First-principles data

We ran r2SCAN on C on O's site in beta-Ga2O3 (C2/m) (threefold (two tetrahedral Ga neighbors) O site, charge -1, 1 unpaired electron) and found that its distance from C to Ga (the 2 nearest Ga) is 1.87 Å, its stretching force constant between C and Ga (the 2 nearest Ga) is 17.2 eV/Å², its distance from C to Ga (the 3rd nearest Ga) is 1.90 Å and its stretching force constant between C and Ga (the 3rd nearest Ga) is 15.2 eV/Å².